Calculated properties

Zr3TiFe4H4 (Fmm2) by DFT-r2SCAN (remark: doubtful: the cells may be in different spin or electronic states, so their differences needn't come from the stated change) -> bulk modulus 122 GPa
MgInSnBi, (110) film, slab thickness of about 7 Å, surface indexed in the ordered cell by HSE03 -> calculated band gap 0.0 eV
matlockite-type TbOCl, (100) facet, 3.9 Å thick by DFT-HSE06 -> magnetic moment 2.0 Bohr magnetons per atom
SrRuSi3 (I4mm), (100) facet, 8.4 Å thick by DFT-r2SCAN -> WF 3.6 eV
Pd6CuAl2 (Fmmm), (001) facet, 18.2 Å thick by DFT-PBEsol -> WF 4.9 eV
Na5Co2S4Br (Imm2), Sb_{S}, 1-in-12 replacement by DFT (LDA) (remark: doubtful: the moment doesn't fit the electron count, so bands are partly filled on this k-mesh) -> net spin magnetisation per cell 0.682 μ_B, maximum atom-resolved spin moment 1.788 μ_B
InGa2AlSe6 (C2/c) by DFT-r2SCAN (remark: doubtful: a label or description may not fit the structure that was computed) -> lattice parameter a 12.65 Å, cell length b 11.59 Å, unit cell dimension c 6.696 Å, theoretical density 5.235 g/cm³, average nearest-neighbor distance ⟨dNN⟩ 2.452 Å, β angle of the conventional unit cell 102.5 degrees
Al2MnWO8 (Cmmm), Cd_{Al}, 1-in-4 replacement by PBEsol+DMFT -> largest local d moment surviving at long times in the paramagnet 2.963 μ_B, largest equal-time local magnetic moment of any d shell 3.175 μ_B
ZrPt2Se5Te (Cm), sheet, 2 layers by rVV10 -> electron effective mass m* 0.59 m₀
Hf4Zr2C5 (R-3m), V substituting for Hf (site 1 of 2), 1 in 12 by DFT-r2SCAN -> DOS within ~0.4 eV of EF 0.413 states/eV per atom
BaAgSF (P4/nmm) by DFT-HSE06 -> lattice parameter a 4.256 Å, unit cell dimension c 9.377 Å, theoretical density 5.793 g/cm³, average nearest-neighbor distance ⟨dNN⟩ 2.661 Å, minimum interatomic distance 2.635 Å
Hf4BiAsP2 (P-6m2) by MACE-MPA-0 (machine-learned potential) -> lowest zone-center optical phonon frequency (negative if imaginary) 65.22 cm⁻¹
Ca5Ag (P4/mmm), (101) facet, 11.0 Å thick by HISS+SOC -> DOS within ~0.2 eV of EF 0.907 states/eV per atom
MgCN2 (R-3m), Ge_{N}, 1-in-32 replacement by DFT-r2SCAN -> ΔE_sub 6.8 eV
CaPtGa (P-6m2), (11-20) facet, 8.6 Å thick by MS-PBEl -> DOS within ~0.2 eV of EF 0.535 states/eV per atom
Ca2Pt7GaSi3 (I-4m2), As substituting for Si (5-fold site), 1 in 6 by DFT-r2SCAN -> DOS within ~0.4 eV of EF 0.307 states/eV per atom
Ta3GeSi5 (C2) by rev-vdW-DF2 (remark: doubtful: it includes the strain energy of another functional's geometry) -> enthalpy of formation -0.4 eV atom⁻¹
GeO2 (C2/m), (100) surface, 13.7 Å film by HISS (remark: doubtful: it includes the strain energy of another functional's geometry) -> E_surf 0.9 J/m2
delafossite AgInO2 (R-3m), Zr substituting for Ag, 1 in 16 by DFT-PBEsol -> ΔE_sub -2.2 eV
TiVRuSn (F-43m), (110) facet, 4.4 Å thick by r2SCAN+D3(BJ) -> calculated band gap 0.0 eV
TaWGe (P-62m), (10-10) facet, 6.1 Å thick by optB88-vdW (remark: doubtful: it includes the strain energy of another functional's geometry) -> E_surf 2.4 J/m2
ScHf2ZrN4 (P2/m), neutral Hf vacancy (site 1 of 2), 32-atom cell, from the pure elements by r2SCAN+SOC (remark: doubtful: it includes the strain energy of another functional's geometry) -> energy of formation 2.8 eV
MgZnGaAl2 (I4mm), In substituting for Al, 1 in 10 by DFT-r2SCAN -> ΔE_sub 0.4 eV
TaNb3C4 (Pm-3m) by rev-vdW-DF2 (remark: doubtful: it includes the strain energy of another functional's geometry) -> ΔE_mix vs. Fm-3m NbC and Fm-3m TaC -0.234 meV/atom
Sc2CrSbO8 (Cmmm), neutral Va_{Sc}, calculated in a cell of 24 atoms by HLE16 (remark: doubtful) -> net spin magnetisation per cell 1 μ_B, maximum atom-resolved spin moment 1.668 μ_B
SrBiO3 (R3), neutral Va_{Sr} (site 1 of 2), calculated in a cell of 30 atoms by DD-r2SCANH (remark: doubtful: the moment doesn't fit the electron count, so bands are partly filled on this k-mesh) -> calculated largest gap near EF 0.756 eV, calculated gap between the highest occupied and lowest unoccupied levels 0.000 eV, net spin magnetisation per cell 1 μ_B, maximum atom-resolved spin moment 0.123 μ_B
Nb3WAl2C2 (P3m1), neutral W_{i}, vs. pure elements, 32 atoms/cell by TM (remark: doubtful: it includes the strain energy of another functional's geometry) -> energy of formation 3.2 eV
Co3Ni2Ag (P-6m2), (11-20) facet, 5.1 Å thick by HISS -> calculated band gap 0.0 eV
PdTl2Br4Cl2 (I4/mmm) by HSE12 (remark: doubtful: it includes the strain energy of another functional's geometry) -> ΔE_mix vs. Fm-3m PdTl2Cl6 and Fm-3m PdTl2Br6 1.205 meV/atom
Hf3ZrTa2W2Si4 (Pm) by MACE-MPA-0 (machine-learned potential) -> VRH shear modulus G 107.5 GPa, Hill Young's modulus EH 273.7 GPa, highest Γ-point phonon frequency of the simulation cell 379.4 cm⁻¹, ΔE_mix vs. Pmn21 Hf2TaWSi2 and Pmn21 Zr2TaWSi2 0.068 meV/atom, polycrystalline Poisson's ratio ν (Hill average) 0.274, longitudinal sound velocity vl (polycrystalline) 5.382 km/s
TlCdF2Cl (P4mm), neutral Va_{Cd}, vs. pure elements, 30 atoms/cell by DFT-r2SCAN (remark: doubtful: it includes the strain energy of another functional's geometry) -> energy of formation 4.0 eV
Ti3Pt2PdZn2Al (Amm2), (010) facet, 12.8 Å thick by DFT-r2SCAN -> DOS within ~0.2 eV of EF 0.787 states/eV per atom